Calculated properties

Au (Fm-3m), Ni on Au's site at the intrinsic stacking fault on (111) / RPBE on r2SCAN geometries (remark: not checked against measurements; this method finds another magnetic state) / segregation energy at the site closest to the fault plane (negative = bound) 0.063 eV / E_seg at the most stable site near the fault, negative for binding 0.004 eV
amorphous Ga2O3, Ga atom (neighbours O at 1.83, 1.83, 1.91, 2.06 and 2.12 Å; nearest metal Ga at 3.11 Å; 5.07 Å from the defect) at an O vacancy holding one H (charge 0; as H on metal; the missing O was bonded to 3 Ga; nearest metals Ga at 1.6 Å, Ga at 2.0 Å, Ga at 2.1 Å, Ga at 3.3 Å and Ga at 3.4 Å) / LAK on r2SCAN geometries (remark: a learned potential made the glass; this form is never the stable one in HSE06) / spin-up minus spin-down s-electron count in the atomic PAW sphere 0.004 electrons / p-electron spin moment of the atom within its PAW sphere 0.003 electrons / spin-up minus spin-down d occupation in the atom's PAW sphere 0.001 electrons
pair of neutral Mo and Bi atoms in vacuum, lowest electronic state found, head-on collision, vs. center-of-mass energy / scalar-relativistic Hartree-Fock (remark: not checked against measurements) / classical turning point at 300 eV 1.008 Å / classical turning point at 1000 eV 0.751 Å / classical turning point at 3000 eV 0.548 Å
regular C-C bond with added O near the interface of SiO2 on the polar faces of 4H-SiC (model 4), 1.1 Å into the 4H-SiC from its (0001) silicon-face interface with SiO2 (interface 1) / HSE06 (remark: one site in one model; the defect moves or rebonds away from this site; the passivant doesn't stay bonded at the defect; includes a wider rearrangement of the stack; not checked against measurements) / energy released on binding a free O atom, with the defect in charge state +2 both before and after 5.62 eV / energy released on binding a free O atom, with the defect in charge state +1 both before and after 5.69 eV / energy gained on binding a free O atom with the Fermi level at the top of the 4H-SiC valence band 5.62 eV
β-Si3N4(0001) with mixed OH/NH termination (6.0 and 6.0 groups per nm², respectively), reaction BuSH → SBu* + H* (by S-H scission, opening one of the surface's Si-N bonds; BuSH = butanethiol), surface cell area 1.50 nm², p = 10 Pa / transition-state theory on ωB97M-V//r2SCAN+rVV10 (remark: r2SCAN+rVV10 missed its lab check on sticking probabilities; a higher saddle may lie on the way; a lower path may exist; the product can fall back, so it assumes a further step that takes 1 s; the slab has a lower form; with estimated vibrations) / lg(r_net / s⁻¹) per site, competing pathways excluded, T = 150 °C -27.5 / lg(r_net / s⁻¹) per site, competing pathways excluded, T = 250 °C -25.1 / lg(r_net / s⁻¹) per site, competing pathways excluded, T = 350 °C -23.4 / lg(r_net / s⁻¹) per site, competing pathways excluded, T = 450 °C -22.2
H-covered Si(001)-2×1, band of the Si-B stretch of BH2 bonded to two Si (mixed with the motion of the slab's own bonds; the lower in wavenumber of 2 such; one mode per cell) at the reacting site after the step BH3(g) + H* → BH2* + H2(g) (at a surface Si atom), 2.4 nm² cell / rev-vdW-DF2 (remark: the product may have lower forms) / ν̃_harm 464 1/cm
Ir(111) slab with an Al(CH3) adsorbate layer, supercell area of 1.03 nm² / optB88-vdW//rev-vdW-DF2 (remark: not checked against measurements; a forced packing, past saturation) / average formation energy per adsorbate with respect to solid Al, CH4 gas and H2 gas, 11.6 adsorbates/nm² -0.77 eV
tantalum trialuminide (Al3Ta) (I4/mmm, #139), site-exchange disorder, D0₂₂-type, Bragg-Williams order parameter 0.00, ordered: 1, random: 0 / r2SCAN on PBEsol geometries (remark: a cell changed shape, which a film might not allow) / rough proportion of the projected density of states (PDOS) at the Fermi energy due to tantalum 79 % / rough proportion of the projected density of states (PDOS) at the Fermi energy due to aluminum 22 %
the aqueous cleavage of the Si-O bond of Si(NHSiH3)(OSiH3)(OH)-OSiH3 (a cluster model of silicon oxynitride) by HF2⁻, 3 further explicit waters, etchant at 1 mol/L, associative path / PBE0-D3(BJ)/SMD//B3LYP-D4 (remark: this method missed its lab check; in ωB97M-V/SMD it lies below a neighboring minimum, so is no barrier from that side; the vibrations don't confirm a saddle) / ΔG‡(TS2, H transfer) measured from the separated reactants at 25 °C 36.9 kJ/mol
monoclinic (P21/c) ZrO2 with Ga on 3.12% of the cation sites and Nb on 3.12% of the cation sites, stress-free, one quasi-random Zr30GaNbO64 cell / r2SCAN+rVV10 (remark: not checked against measurements) / mean optical dielectric constant 4.92
bare TiN(100), reaction RuCp2 → C10H9Ru* + H* (by C-H scission, on the surface's metal atoms; RuCp2 = bis(cyclopentadienyl)ruthenium) at a full inhibitor layer of acetic acid (bound by AcOH → C2H3O2* + ½ H2; 5.6 per nm²), less one molecule per cell,, 1.78 nm² cell / r2SCAN+rVV10 (remark: not checked against measurements; from a constrained structure, not a true saddle) / transition-state level, with the zero of energy at the separated reactants 0.49 eV / energy barrier with respect to the adsorbed state 1.61 eV / ΔETS = ETS(with inhibitor) − ETS(without inhibitor), best site on each surface -0.25 eV
the aqueous equilibrium [Ru(H2O)6]³⁺ + C5H10NO2S⁻ ⇌ [Ru(C5H10NO2S)(H2O)3]²⁺ + 3 H2O, ligand, in any protonation state: L-methioninate / LC-ωPBE-D3(BJ)/SMD//B3LYP-D4 with no outer waters (remark: the same calculation in ωB97M-V/SMD missed its lab check; the method's mean absolute error on like measurements is 8.8 log units) / log10 of the complex formation constant at 25 °C 40.8
Al3Y (P63/mmc) / PBEsol + defect scattering theory (remark: not checked against measurements; this defect holds the excess only above a site fraction of about 4e-10 at 400 °C) / dilute-limit residual resistivity increase per at.% of excess Y, off-stoichiometry accommodated by Y antisites on the Al sublattice 46.9 μΩ cm
cleavage of the Si–N bond of the silicon nitride cluster model Si(NH2)3-NH2 by H3PO4 in aqueous solution, 3 additional explicit water molecules, 1 M etchant, associative mechanism / ωB97M-V/SMD//B3LYP-D4 (remark: this method missed its lab check; the change with temperature is unreliable; ωB97M-V's Si-N barriers are far below those from measured etch rates) / largest free energy barrier at 80 °C measured from the reactants or any preceding minimum 41.7 kJ/mol / log10 of the per-bond transition state theory rate in s⁻¹ at 80 °C in 1 M etchant 6.7 / largest free energy barrier at 160 °C measured from the reactants or any preceding minimum 42.6 kJ/mol / log10 of the per-bond transition state theory rate in s⁻¹ at 160 °C in 1 M etchant 7.8
*C2H5 → *CH3CH + *H over Cu(111) / RPBE//rev-vdW-DF2 / activation energy from the adsorbed reactant 1.24 eV
the gas-phase dissociative electron attachment e⁻ + tBuCOOH → tBu + HOCO⁻, parent molecule: pivalic acid / r2SCAN-D4//ωB97X-D3(BJ) (remark: not checked against measurements) / thermodynamic energy threshold E_thr at 0 K 2.19 eV
amorphous ternary oxide containing indium and gallium in a mole ratio of 3 to 1, In atom (with a share of the trapped electrons; neighbours O at 2.05, 2.19, 2.28 and 2.57 Å; nearest metal Ga at 2.56 Å; 3.24 Å from the defect) at interstitial H (charge -1; as a hydroxyl; nearest metals In at 2.7 Å, In at 2.7 Å, In at 2.7 Å, Ga at 2.8 Å and In at 3.2 Å) / LAK ΔSCF on r2SCAN geometries (remark: not checked against measurements; a learned potential made the glass; metals trap two of the electrons, and in HSE06 such forms are almost never as stable as charge +1; includes a lasting rearrangement of the glass; without the cell's charged background, about 0.2 eV higher per unit of positive charge) / In 3d core-level binding energy shift relative to the In average in the defect-free film -0.33 eV
breaking of the silicon-silicon bond in Si(OH)3-SiH3 (a molecular model of silicon) by the HF2⁻ ion in water, 4 additional explicit water molecules, 1 M etchant, associative mechanism / B3LYP-D4/C-PCM (remark: this method missed its lab check) / ΔG at 25 °C from the lower to the upper of the two points defining the ωB97M-V barrier 69.4 kJ/mol
oxygen adatom on (CH3)3CN-precovered molybdenum (110) (1.7 × 10¹⁴ (CH3)3CN per cm²), supercell area of 1.75 nm² / r2SCAN+rVV10//rev-vdW-DF2 (remark: the same calculation in rev-vdW-DF2 missed its lab check on clean surfaces; the clean surface's cell may differ in width) / ΔE_ads relative to the clean surface (positive = weaker adsorption) -0.10 eV
amorphous SiO2 with 4.1 OH/nm², full inhibitor layer of CF3C2H4SH (bound by CF3C2H4SH + OH* → C3H4SF3* + H2O), lateral cell area 1.45 nm², 3.4 molecules per square nanometre / HSE06-D3(BJ)//r2SCAN+rVV10 (remark: r2SCAN+rVV10 missed its lab check on layers' densities and losses; one patch of a glass that a learned potential made; the full layer is unfavourable at 200 °C and 100 Pa; the slab has a lower form; this layer may not form) / total reaction energy of the layer divided by its number of molecules 0.31 eV / reaction energy of putting back the most weakly held molecule 0.38 eV
clean α-Al2O3(0001), surface O atom (bonded to 2 Al, and to Si of the adsorbate; 0.1 Å above the adsorbate-free surface's top heavy atom) beside reacted SiH2Cl2 (split into SiH2 (on O) and 2 × Cl (on Al)), θ = 0.73 nm⁻² / r2SCAN ΔSCF on r2SCAN+rVV10 geometries (remark: its lab check passed, but had no case like this; other products may be lower) / O 1s binding energy (referenced to the vacuum level of the adsorbate-free surface, calibrated to one measured line) 536.58 eV / binding energy offset of the oxygen 1s photoemission peak from the substrate's own peak 1.24 eV / initial-state contribution to the O 1s core-level shift relative to the substrate peak 1.07 eV / O 1s core-level shift from the substrate line (final-state part only) 0.17 eV
dissociative (e,2e) ionization of gas-phase W(CO)5(N2) to CO⁺ and neutral W(CO)4(N2) / ωB97M-V//ωB97X-D3(BJ) (remark: not checked against measurements) / thermodynamic energy threshold E_thr at 0 K 16.05 eV
pair of neutral Lu and Ir atoms in vacuum, most stable electronic state found / scalar-relativistic r2SCAN / HOMO level at 1.6 Å separation -3.78 eV / HOMO level at 1.8 Å separation -4.38 eV / HOMO level at 2 Å separation -4.12 eV
amorphous 3:1:2 indium-gallium-zinc oxide, In atom (bonded to 4 O and 1 H; to 5 O without the defect; 2.03 Å from the defect) at an O vacancy holding one H (charge +1; as H on metal; the missing O was bonded to 1 In, 1 Ga and 2 Zn; nearest metals Ga at 1.7 Å, In at 2.2 Å, Zn at 2.9 Å, Zn at 3.0 Å and Zn at 3.0 Å) / LAK on r2SCAN geometries (remark: such values missed their lab check, which had only other elements; a learned potential made the glass; includes a lasting rearrangement of the glass; the sign means little, as η is near 1) / ¹¹⁵In C_Q 274 MHz
H replacing O in the TaN(001) / a-SiO2 / TaN(001) stack with 4.0 O atoms per nm² in excess, 2.6 Å from the outermost atomic plane of the electrode at interface 1, coordinated by 1 Si and 1 Ta, 8.0×10¹³ cm⁻² / r²SCAN (remark: one site in one model; not checked against measurements) / E^f at EF of the metal electrode, vs. H2 and O2 molecules 4.84 eV
3C-SiC (F-43m) with P on 1.56% of the Si sites (7.6×10²⁰ cm⁻³), periodic array of neutral dopants, at the undoped r2SCAN lattice, no spin-orbit coupling / r²SCAN (remark: the same calculation in HSE06 missed its lab check) / theoretical band gap change of the undoped host at the same electron concentration in a jellium background -0.006 eV / optical mass m_opt with the donors replaced by host atoms and jellium at the same free-electron count 0.343 m_e / bare plasma energy of the jellium-doped host at the same electron density 1.74 eV
gas-phase ion-pair formation e⁻ + SnCl2(OMe) → SnCl(OMe)⁺ + Cl⁻ + e⁻ / PBE0-D3(BJ)//ωB97X-D3(BJ) (remark: not checked against measurements) / thermodynamic energy threshold E_thr at 0 K 7.53 eV
MoO2Cl2 adsorbed on bare CoSi2(111), ending in a Si-Co-Si trilayer, coverage 0.91 per nm², intact / r2SCAN+rVV10 (remark: partly dissociated, with a bond stretched by over 18%) / surface deformation energy 0.89 eV / adsorbate contribution to the deformation energy 8.85 eV / interaction energy of the deformed adsorbate and surface -13.18 eV / non-local dispersion part of the adsorption energy -0.59 eV / ΔZPE of adsorption 0.04 eV / highest harmonic vibrational frequency of the adsorbate 798 1/cm
BAs (F-43m), intrinsic stacking fault on (111), under 3% compressive strain along the plane's normal, counting the work against that constant stress / HSE06 on r2SCAN geometries (remark: not checked against measurements) / fault energy per unit area 111 mJ/m²
Te-substituted Pbca HfO2 (antipolar orthorhombic), Te/(all cations) = 6.25%, cell and ions relaxed to zero stress, single Hf30Te2O64 SQS cell / LDA (remark: not checked against measurements) / energy difference from the polar Pca2_1 phase, E − E(Pca2_1) -10.3 meV per formula unit
layered hexagonal (held flat) Zn0.67Mg0.33O with uncompensated vacancies on 2.08% of the O sites, stress-free, one quasi-random Zn32Mg16O47 cell / r2SCAN+rVV10 / average QTAIM atomic charge of Zn 1.26 e / average QTAIM atomic charge of Mg 1.74 e / average QTAIM atomic charge of O -1.45 e
amorphous InGaZnO4, O atom (of a hydroxyl; neighbours In at 2.18 Å (which has 5 O), In at 2.23 Å (6 O), In at 2.52 Å (6 O); H at 0.970 Å; 0.97 Å from the defect) at interstitial H (charge +1; as a hydroxyl; nearest metals In at 2.6 Å, In at 2.6 Å, In at 2.8 Å, Ga at 3.3 Å and In at 3.3 Å) / HSE06 ΔSCF on r2SCAN geometries (remark: a learned potential made the glass; without the cell's charged background, about 0.2 eV higher per unit of positive charge) / O 1s core-level binding energy shift relative to the O average in the defect-free film 1.88 eV